First-principles data

When a (10-10)-oriented surface of Fe2Co3Ga in P-3m1, No. 164 (10.3 Å film) is calculated with r2SCAN meta-GGA, the work function is 4.37 eV.

When BaLa2O2 in I4/mmm, No. 139 is calculated with AM05 (remark: doubtful: it includes the strain energy of another functional's geometry), the formation energy is -2.16 eV per atom.

We ran r2SCAN meta-GGA on a (0 0 1)-oriented surface of BaIrAs2 in Cmcm, No. 63 (6.8 Å film) and found that its mean distance to the nearest neighbour is 2.688 Å, its distance between the film's outermost nuclei is 4.685 Å and its shortest distance between two atoms is 2.412 Å.

When Sn3GeTe4 in Amm2 is calculated with r2SCAN+rVV10, the formation energy is -0.14 eV per atom.

When a (101)-cut slab of BaPt4Al4 (about 8 Å thick (on the ordered crystal's own axes)) is calculated with r2SCAN meta-GGA, the work function is 4.23 eV.

We ran r2SCAN meta-GGA on a neutral C interstitial in Ta4NbV3C4 in P3m1 (48-atom cell) and found that its largest shift of a host atom is 0.183 Å.

We ran r2SCAN meta-GGA on neutral antisite Y on the Cu sublattice in YNiCuZn in R3m, No. 160 (32-atom cell) and found that its mean outward shift of the defect site's first shell of neighbours is 0.121 Å and its largest shift of a host atom is 0.377 Å.

We ran r2SCAN meta-GGA on a Se atom occupying a Te lattice site in Hf2Te3 in R-3, No. 148 (1 in 18) and found that its lattice constant a is 6.982 Å, its lattice constant c is 19.76 Å, its mean distance from the doped site to its 4 nearest neighbours is 2.730 Å and its change in volume per atom is -0.997 %.

We ran HLE17 on PdPt3Se8 in R-3, No. 148 and found that its density of states within about 0.4 eV of the Fermi level is 0.660 states/eV per atom.

When a Bi atom occupying a S lattice site (site 4 of 4) in ordered Cd0.8Hg0.2S0.8Se0.2 in P1, No. 1 (1 in 12) is calculated with AM05 (remark: doubtful: the moment doesn't fit the electron count, so bands are partly filled on this k-mesh), the net spin moment of the cell is 0.528 μB and the largest spin moment on one atom is 0.248 μB.

When Cu substituting for Ni (next to 3 Fe and 9 Ni) in Fe3Co3Ni4 in P3m1 (6.25% Cu) is calculated with DFT (PBEsol), the density of states within about 0.4 eV of the Fermi level is 1.139 states/eV per atom, the spin polarisation near the Fermi level is -37.06 % and the largest spin moment on one atom is 2.393 μB.

When a neutral vacancy on the Pd sublattice (9-fold site) in SrPd2Bi2 in P-1, No. 2 (30-atom cell) is calculated with DFT (PBEsol), the density of states within about 0.4 eV of the Fermi level is 0.498 states/eV per atom.

When a Pb atom occupying a vanadium lattice site in 1T-VS2 (1 in 9) is calculated with DFT-LDA, the density of states within about 0.4 eV of the Fermi level is 0.719 states/eV per atom, the net spin moment of the cell is 0.006 μB and the largest spin moment on one atom is 0.003 μB.

We ran r2SCAN+SOC on the (010) surface of PdTeSe in P21/m (11.7 Å film) (remark: doubtful: it includes the strain energy of another functional's geometry) and found that its surface energy is 0.71 J/m².

We ran PBEsol+D3 on B12SbP in R3m and found that its hole mass (harmonic mean over directions) is 0.658 m_e.

We ran DFT (PBEsol) on Ta2Nb3Mo in Amm2, No. 38 and found that its volume is 17.1 Å³ per atom.

When a neutral Zn vacancy (site 1 of 2) in a sheet of Zn2In2S5 (36-atom cell, from the pure elements) is calculated with AM05 (remark: doubtful: it includes the strain energy of another functional's geometry), the formation energy is 1.91 eV.

When a (1 0 0)-oriented surface of ordered Cd0.4Zn0.6S0.2Se0.8 in C2, No. 5 (18.2 Å film) is calculated with HSE06 hybrid DFT, the ionization potential is 6.06 eV.

We ran DFT-LDA on the (010) surface of InGaAsSb in Cm (10.8 Å film) (remark: doubtful: it includes the strain energy of another functional's geometry) and found that its surface energy is 0.57 J/m².

When a neutral vacancy on the Ga sublattice (10-fold site) in CaPdGa11 in P-1, No. 2 (26-atom cell) is calculated with r2SCAN+SOC, the density of states within about 0.4 eV of the Fermi level is 0.328 states/eV per atom.

When a P atom occupying an O lattice site in NbO in Pm-3m, No. 221 (4.17% P) is calculated with r2SCAN meta-GGA, the lattice constant a is 4.246 Å, the mean distance from the doped site to its 4 nearest neighbours is 2.308 Å and the change in volume per atom is 1.990 %.

When a Ca atom occupying a Sr lattice site (4-fold site) in SrHfO3 in Cmcm, No. 63 (1 in 8) is calculated with optB88-vdW, the calculated widest gap near the Fermi level is 3.980 eV and the calculated gap between filled and empty levels is 3.980 eV. In experiments on undoped SrHfO3 (cubic perovskite, Pm-3m), the band gap is 6.1 eV.

We ran optB88-vdW on WSiC2 in R3m, No. 160 (remark: doubtful: it includes the strain energy of another functional's geometry) and found that its formation energy is 0.16 eV per atom.

We ran HSE06 hybrid DFT on tetragonal SiS2 in I-42d, No. 122 and found that its formation energy is -0.70 eV per atom. In the lab, SiS2 (Ibam) shows a formation enthalpy of -250.6 kJ/mol (298 K).